transition-state theory on optB88-vdW//r²SCAN+rVV10 run on clean (100) surface of TiN, reaction [C4H9O3P]H* + MoO2Cl2 → [C4H9O3P]MoOCl2(OH)* at a full inhibitor layer of butylphosphonic acid (bound by BuPO3H2 → PC4H10O3* + ½ H2; 5.6 per nm²), cell footprint 1.78 nm², gas pressure set to 10 Pa (remark: not checked against measurements; a higher saddle may lie on the way; the product can fall back, so it assumes a further step that takes 1 s; with estimated vibrations) finished: log10 of the net rate per site in s⁻¹ at 250 °C, for this reaction in the absence of competing ones = -36.4, log10 of the net rate per site in s⁻¹ at 400 °C, for this reaction in the absence of competing ones = -31.7, log10 of the net rate per site in s⁻¹ at 550 °C, for this reaction in the absence of competing ones = -28.7
transition-state theory on ωB97M-V//r²SCAN+rVV10 run on amorphous HfO2 with 6.7 OH per nm², reaction Hf(NMe2)4 → HfC8H24N4(H)* (in which the surface's O-H bond parts, with what it took from the surface in brackets; Hf(NMe2)4 = tetrakis(dimethylamido)hafnium) at a full inhibitor layer of trimethoxy(phenyl)silane (bound by SiPh(OMe)3 + H* → SiC8H11O2* + CH4O; 2.5 per nm²), 1.19 nm² cell, gas at 10 Pa (remark: not checked against measurements; a product has no bond to the surface, and might desorb; a surface atom is drawn up, over an unknown barrier; an unconfirmed saddle; one patch of a glass that a learned potential made; the product can fall back, so it assumes a further step that takes 1 s; with estimated vibrations) finished: log10 of the net rate per site in s⁻¹ at 150 °C, for this reaction in the absence of competing ones = -29.8, log10 of the net rate per site in s⁻¹ at 250 °C, for this reaction in the absence of competing ones = -28.1, log10 of the net rate per site in s⁻¹ at 350 °C, for this reaction in the absence of competing ones = -26.9
transition-state theory on HSE06-D3(BJ)//r²SCAN+rVV10 run on a-SiO2 (4.1 OH/nm²), reaction O-H* + Ru(tmm)(CO)3 → O-Ru(CO)3(tmm·H)* (Ru(tmm)(CO)3 = tricarbonyl(trimethylenemethane)ruthenium) at a full inhibitor layer of butylphosphonic acid (bound by BuPO3H2 + OH* → PC4H10O3* + H2O; 3.4 per nm²), less one molecule per cell,, cell footprint 1.45 nm², gas pressure set to 10 Pa (remark: not checked against measurements; one patch of a glass that a learned potential made; the product can fall back, so it assumes a further step that takes 1 s; the slab has a lower form; with estimated vibrations) finished: log10 of the net rate per site in s⁻¹ at 150 °C, for this reaction in the absence of competing ones = -17.5, log10 of the net rate per site in s⁻¹ at 250 °C, for this reaction in the absence of competing ones = -16.9, log10 of the net rate per site in s⁻¹ at 350 °C, for this reaction in the absence of competing ones = -16.5
transition-state theory on r²SCAN+rVV10 run on pristine Cu(111), reaction MoO2Cl2 → MoO2Cl* + Cl* at a full inhibitor layer of acetic acid (bound by AcOH → C2H3O2* + ½ H2; 6.7 per nm²), cell footprint 1.48 nm², gas pressure set to 10 Pa (remark: not checked against measurements; from a constrained structure, not a true saddle; the inhibitors move aside, over an unknown barrier; the product can fall back, so it assumes a further step that takes 1 s; the top may be a constrained point on the way into the layer; with estimated vibrations) finished: log10 of the net rate per site in s⁻¹ at 250 °C, for this reaction in the absence of competing ones = -3.8, log10 of the net rate per site in s⁻¹ at 400 °C, for this reaction in the absence of competing ones = -5.8, log10 of the net rate per site in s⁻¹ at 550 °C, for this reaction in the absence of competing ones = -7.1